Relaxed structures from a DFT study of Ag at the coincidence interface of Mo(110) with N-terminated wurtzite AlN(000-1)

They can include metastable forms and reference structures, such as a clean host or a free molecule. Learned potentials proposed many of the starting structures, and made any amorphous part.

A slab (AgAl40Mo72N40, net moment 5.2 μB), relaxed in r2SCAN with the first 32 atoms held:
153
Lattice="-2.7286 7.7175 0 -10.9142 0 0 0 0 34.56" pbc="T T F"
N -8.164 2.907 13.831
N -2.707 2.907 13.831
N -10.884 4.419 13.782
N -5.427 4.419 13.782
N -8.126 5.993 13.817
N -2.669 5.993 13.817
N -10.852 7.528 13.809
N -5.396 7.528 13.809
N -10.875 1.337 13.861
N -5.418 1.337 13.861
Al -9.093 4.477 14.441
Al -3.636 4.477 14.441
Al -11.752 5.965 14.443
Al -6.295 5.965 14.443
Al -9.059 1.349 14.467
Al -3.602 1.349 14.467
Al -11.819 2.879 14.457
Al -6.362 2.879 14.457
Al -9.062 7.506 14.5
Al -3.604 7.506 14.5
Mo -10.664 1.088 16.959
Mo -5.207 1.088 16.959
Mo -9.786 6.134 17.048
Mo -4.329 6.134 17.048
Mo -7.94 1.014 17.072
Mo -2.483 1.014 17.072
Mo -8.805 3.602 17.067
Mo -3.348 3.602 17.067
Mo -11.526 3.683 17.09
Mo -6.069 3.683 17.09
Mo -12.526 6.201 17.091
Mo -7.07 6.201 17.091
Ag -1.789 1.366 4.753
N -3.575 1.362 6.457
N -11.825 2.869 6.459
N -6.337 2.905 6.487
N -11.804 5.987 6.516
N -3.636 7.566 6.457
N -9.076 1.355 6.635
N -9.088 4.434 6.61
N -3.613 4.458 6.638
N -6.345 5.99 6.637
N -9.066 7.546 6.6
Al -5.366 1.418 6.869
Al -10.96 4.42 6.889
Al -2.676 6.065 6.885
Al -10.924 1.362 6.979
Al -8.077 2.894 6.952
Al -2.672 2.872 6.985
Al -5.45 4.393 6.965
Al -8.156 5.99 6.996
Al -10.898 7.479 6.963
Al -5.399 7.569 6.979
N -10.863 1.35 8.914
N -5.407 1.341 8.867
N -8.156 2.896 8.897
N -2.691 2.904 8.921
N -10.868 4.427 8.878
N -5.412 4.446 8.911
N -8.147 5.979 8.908
N -2.697 5.985 8.871
N -10.862 7.541 8.901
N -5.42 7.524 8.917
Al -9.071 1.355 9.449
Al -3.616 1.354 9.424
Al -11.795 2.892 9.425
Al -6.335 2.88 9.394
Al -9.082 4.431 9.435
Al -3.603 4.452 9.436
Al -11.799 5.977 9.378
Al -6.331 5.986 9.446
Al -9.06 7.543 9.433
Al -3.608 7.522 9.42
N -6.351 2.88 11.342
N -11.799 5.985 11.325
N -9.066 7.528 11.35
N -3.61 7.528 11.348
N -9.075 1.354 11.371
N -3.623 1.355 11.362
N -11.807 2.884 11.36
N -9.073 4.444 11.353
N -3.616 4.449 11.358
N -6.346 5.984 11.357
Al -10.881 1.344 11.907
Al -5.423 1.346 11.909
Al -8.155 2.901 11.902
Al -2.702 2.902 11.898
Al -10.889 4.436 11.877
Al -5.428 4.429 11.878
Al -8.147 5.988 11.9
Al -2.684 5.991 11.892
Al -10.871 7.523 11.891
Al -5.413 7.53 11.893
Mo -9.752 2.329 19.231
Mo -7.005 2.326 19.226
Mo -4.294 2.329 19.231
Mo -1.548 2.326 19.226
Mo -7.94 4.907 19.246
Mo -2.482 4.907 19.246
Mo -11.582 7.489 19.214
Mo -8.84 7.492 19.231
Mo -6.125 7.489 19.214
Mo -3.383 7.492 19.231
Mo -10.651 4.918 19.253
Mo -5.194 4.918 19.253
Mo -10.658 1.05 21.461
Mo -5.201 1.05 21.461
Mo -7.93 1.052 21.461
Mo -2.473 1.052 21.461
Mo -11.569 3.624 21.466
Mo -8.837 3.618 21.464
Mo -6.112 3.624 21.466
Mo -3.38 3.618 21.464
Mo -12.481 6.197 21.467
Mo -9.754 6.201 21.463
Mo -7.024 6.197 21.467
Mo -4.297 6.201 21.463
Mo -9.748 2.339 23.697
Mo -7.021 2.336 23.695
Mo -4.291 2.339 23.697
Mo -1.564 2.336 23.695
Mo -10.659 4.907 23.699
Mo -7.932 4.913 23.697
Mo -5.202 4.907 23.699
Mo -2.475 4.913 23.697
Mo -11.569 7.484 23.696
Mo -8.842 7.484 23.696
Mo -6.112 7.484 23.696
Mo -3.385 7.484 23.696
Mo -10.66 1.052 25.938
Mo -7.931 1.051 25.939
Mo -5.203 1.052 25.938
Mo -2.474 1.051 25.939
Mo -11.569 3.626 25.938
Mo -8.84 3.622 25.938
Mo -6.112 3.626 25.938
Mo -3.383 3.622 25.938
Mo -12.479 6.196 25.937
Mo -9.75 6.197 25.939
Mo -7.022 6.196 25.937
Mo -4.293 6.197 25.939
Mo -9.751 2.34 28.063
Mo -7.021 2.338 28.063
Mo -4.293 2.34 28.063
Mo -1.564 2.338 28.063
Mo -10.659 4.909 28.063
Mo -7.931 4.911 28.064
Mo -5.202 4.909 28.063
Mo -2.474 4.911 28.064
Mo -11.57 7.483 28.063
Mo -8.84 7.481 28.063
Mo -6.113 7.483 28.063
Mo -3.383 7.481 28.063

A slab (AgAl40Mo72N40, net moment 5.3 μB), relaxed in r2SCAN with the first 32 atoms held:
153
Lattice="-2.7286 7.7175 0 -10.9142 0 0 0 0 34.56" pbc="T T F"
N -8.164 2.907 13.831
N -2.707 2.907 13.831
N -10.884 4.419 13.782
N -5.427 4.419 13.782
N -8.126 5.993 13.817
N -2.669 5.993 13.817
N -10.852 7.528 13.809
N -5.396 7.528 13.809
N -10.875 1.337 13.861
N -5.418 1.337 13.861
Al -9.093 4.477 14.441
Al -3.636 4.477 14.441
Al -11.752 5.965 14.443
Al -6.295 5.965 14.443
Al -9.059 1.349 14.467
Al -3.602 1.349 14.467
Al -11.819 2.879 14.457
Al -6.362 2.879 14.457
Al -9.062 7.506 14.5
Al -3.604 7.506 14.5
Mo -10.664 1.088 16.959
Mo -5.207 1.088 16.959
Mo -9.786 6.134 17.048
Mo -4.329 6.134 17.048
Mo -7.94 1.014 17.072
Mo -2.483 1.014 17.072
Mo -8.805 3.602 17.067
Mo -3.348 3.602 17.067
Mo -11.526 3.683 17.09
Mo -6.069 3.683 17.09
Mo -12.526 6.201 17.091
Mo -7.07 6.201 17.091
Ag -7.341 1.356 4.733
N -6.373 2.87 6.441
N -9.1 7.559 6.439
N -9.037 1.357 6.457
N -11.794 2.89 6.506
N -3.609 7.531 6.502
N -3.622 1.35 6.626
N -3.628 4.431 6.614
N -9.075 4.45 6.637
N -11.805 5.98 6.646
N -6.352 5.985 6.603
Al -10.853 1.352 6.831
Al -5.475 4.366 6.927
Al -8.195 6.066 6.926
Al -5.475 1.356 6.956
Al -8.133 2.864 6.982
Al -2.624 2.892 6.957
Al -10.911 4.38 6.975
Al -2.73 6.034 6.961
Al -5.352 7.525 6.955
Al -10.861 7.567 6.981
N -10.859 1.351 8.872
N -5.411 1.354 8.9
N -8.147 2.906 8.917
N -2.701 2.891 8.898
N -10.866 4.447 8.913
N -5.417 4.44 8.88
N -8.142 5.986 8.874
N -2.68 5.967 8.898
N -10.875 7.523 8.917
N -5.427 7.53 8.895
Al -9.079 1.355 9.421
Al -3.621 1.351 9.445
Al -11.788 2.875 9.395
Al -6.342 2.89 9.427
Al -9.061 4.446 9.44
Al -3.613 4.437 9.433
Al -11.793 5.986 9.446
Al -6.34 5.984 9.423
Al -9.067 7.531 9.423
Al -3.597 7.54 9.388
N -11.809 2.883 11.344
N -6.343 5.984 11.341
N -9.066 7.527 11.346
N -3.612 7.526 11.331
N -9.078 1.355 11.363
N -3.619 1.353 11.368
N -6.349 2.885 11.357
N -3.619 4.443 11.351
N -9.072 4.451 11.357
N -11.802 5.985 11.358
Al -10.882 1.343 11.898
Al -5.423 1.344 11.911
Al -8.16 2.901 11.9
Al -2.699 2.901 11.901
Al -10.887 4.43 11.879
Al -5.429 4.433 11.884
Al -8.145 5.991 11.902
Al -2.692 5.991 11.894
Al -10.871 7.53 11.893
Al -5.409 7.526 11.892
Mo -9.752 2.329 19.231
Mo -7.005 2.326 19.226
Mo -4.294 2.329 19.231
Mo -1.548 2.326 19.226
Mo -7.94 4.907 19.246
Mo -2.482 4.907 19.246
Mo -11.582 7.489 19.214
Mo -8.84 7.492 19.232
Mo -6.125 7.489 19.214
Mo -3.383 7.492 19.232
Mo -10.651 4.918 19.254
Mo -5.194 4.918 19.253
Mo -10.658 1.049 21.461
Mo -5.201 1.05 21.461
Mo -7.93 1.052 21.461
Mo -2.473 1.052 21.461
Mo -11.569 3.624 21.466
Mo -8.837 3.618 21.464
Mo -6.112 3.624 21.466
Mo -3.38 3.618 21.464
Mo -12.481 6.197 21.467
Mo -9.754 6.201 21.463
Mo -7.024 6.197 21.467
Mo -4.296 6.201 21.463
Mo -9.748 2.339 23.698
Mo -7.021 2.336 23.695
Mo -4.291 2.339 23.698
Mo -1.564 2.336 23.695
Mo -10.659 4.907 23.699
Mo -7.932 4.913 23.697
Mo -5.202 4.907 23.699
Mo -2.475 4.913 23.697
Mo -11.569 7.484 23.696
Mo -8.842 7.484 23.696
Mo -6.112 7.484 23.696
Mo -3.385 7.483 23.696
Mo -10.66 1.052 25.938
Mo -7.931 1.051 25.939
Mo -5.203 1.052 25.938
Mo -2.474 1.051 25.939
Mo -11.569 3.626 25.938
Mo -8.84 3.622 25.938
Mo -6.112 3.626 25.938
Mo -3.383 3.622 25.938
Mo -12.479 6.196 25.937
Mo -9.75 6.197 25.939
Mo -7.022 6.196 25.937
Mo -4.293 6.197 25.939
Mo -9.751 2.34 28.063
Mo -7.021 2.338 28.063
Mo -4.293 2.34 28.063
Mo -1.564 2.338 28.063
Mo -10.659 4.909 28.063
Mo -7.931 4.911 28.064
Mo -5.202 4.909 28.063
Mo -2.474 4.911 28.064
Mo -11.57 7.483 28.063
Mo -8.84 7.481 28.063
Mo -6.113 7.483 28.063
Mo -3.383 7.481 28.063
